First-principles data

TiPd4 (I4/m) was studied in r²SCAN, where its interband imaginary permittivity ε″ at 3 eV equals 17 and its interband imaginary permittivity ε″ at 5 eV equals 5.7. Within r²SCAN, HfTiAl (P6_3/mmc) is found to have an interband imaginary permittivity ε″ at 0.5 eV of 20, an interband imaginary permittivity ε″ at 0.75 eV of 17, an interband imaginary permittivity ε″ at 1 eV of 27, an interband imaginary permittivity ε″ at 1.25 eV of 28, an interband imaginary permittivity ε″ at 1.5 eV of 28 and an interband imaginary permittivity ε″ at 2 eV of 21. Within r²SCAN, MgAgAu6 (P-6m2) is found to have an interband imaginary permittivity ε″ at 0.5 eV of 87, an interband imaginary permittivity ε″ at 0.75 eV of 27, an interband imaginary permittivity ε″ at 1 eV of 26, an interband imaginary permittivity ε″ at 1.25 eV of 17, an interband imaginary permittivity ε″ at 1.5 eV of 11 and an interband imaginary permittivity ε″ at 2 eV of 5.3. Within r²SCAN, Sc3Sn7 (Cmmm) is found to have an interband imaginary permittivity ε″ at 0.5 eV of 97, an interband imaginary permittivity ε″ at 0.75 eV of 69, an interband imaginary permittivity ε″ at 1 eV of 59, an interband imaginary permittivity ε″ at 1.25 eV of 50, an interband imaginary permittivity ε″ at 1.5 eV of 42 and an interband imaginary permittivity ε″ at 2 eV of 28. Within r²SCAN, VRuRhZn (F-43m) is found to have an interband imaginary permittivity ε″ at 3 eV of 27 and an interband imaginary permittivity ε″ at 5 eV of 8.5. Within r²SCAN, YIrSn (P-62m) is found to have an interband imaginary permittivity ε″ at 3 eV of 17 and an interband imaginary permittivity ε″ at 5 eV of 11. Within r²SCAN, ScTc2Be9 (P6_3/mmc) is found to have an interband imaginary permittivity ε″ at 3 eV of 22 and an interband imaginary permittivity ε″ at 5 eV of 6.0. Cu4Au5Ga (P4/mmm) was studied in r²SCAN, where its interband imaginary permittivity ε″ at 0.5 eV equals 85, its interband imaginary permittivity ε″ at 0.75 eV equals 30, its interband imaginary permittivity ε″ at 1 eV equals 13, its interband imaginary permittivity ε″ at 1.25 eV equals 8.7, its interband imaginary permittivity ε″ at 1.5 eV equals 7.0 and its interband imaginary permittivity ε″ at 2 eV equals 5.7. Pd6Cu2Si (P42/mnm) was studied in r²SCAN, where its interband imaginary permittivity ε″ at 3 eV equals 10 and its interband imaginary permittivity ε″ at 5 eV equals 5.6. ZrAgZn11 (C2/m) was studied in r²SCAN, where its interband imaginary permittivity ε″ at 3 eV equals 27 and its interband imaginary permittivity ε″ at 5 eV equals 5.2. Within r²SCAN, RhIrPd (P-3m1) is found to have an interband imaginary permittivity ε″ at 0.5 eV of 207, an interband imaginary permittivity ε″ at 0.75 eV of 152, an interband imaginary permittivity ε″ at 1 eV of 72, an interband imaginary permittivity ε″ at 1.25 eV of 45, an interband imaginary permittivity ε″ at 1.5 eV of 38 and an interband imaginary permittivity ε″ at 2 eV of 27. Within r²SCAN, LaIrPH (P4/nmm) is found to have an interband imaginary permittivity ε″ at 0.5 eV of 18, an interband imaginary permittivity ε″ at 0.75 eV of 15, an interband imaginary permittivity ε″ at 1 eV of 14, an interband imaginary permittivity ε″ at 1.25 eV of 20, an interband imaginary permittivity ε″ at 1.5 eV of 17 and an interband imaginary permittivity ε″ at 2 eV of 16. Y5Bi4S (I4/m) was studied in r2SCAN+rVV10, where its interband imaginary permittivity ε″ at 3 eV equals 11 and its interband imaginary permittivity ε″ at 5 eV equals 9.2. Within r²SCAN, LuNi2Al3 (P6/mmm) is found to have an interband imaginary permittivity ε″ at 0.5 eV of 88, an interband imaginary permittivity ε″ at 0.75 eV of 56, an interband imaginary permittivity ε″ at 1 eV of 36, an interband imaginary permittivity ε″ at 1.25 eV of 22, an interband imaginary permittivity ε″ at 1.5 eV of 13 and an interband imaginary permittivity ε″ at 2 eV of 11. La4ZrN5 (I4) was studied in r²SCAN, where its interband imaginary permittivity ε″ at 3 eV equals 4.2 and its interband imaginary permittivity ε″ at 5 eV equals 7.5. Within r2SCAN+rVV10, Y6Ir2Te3Se (C2/m) is found to have an interband imaginary permittivity ε″ at 0.5 eV of 28, an interband imaginary permittivity ε″ at 0.75 eV of 28, an interband imaginary permittivity ε″ at 1 eV of 15, an interband imaginary permittivity ε″ at 1.25 eV of 12, an interband imaginary permittivity ε″ at 1.5 eV of 9.1 and an interband imaginary permittivity ε″ at 2 eV of 4.9.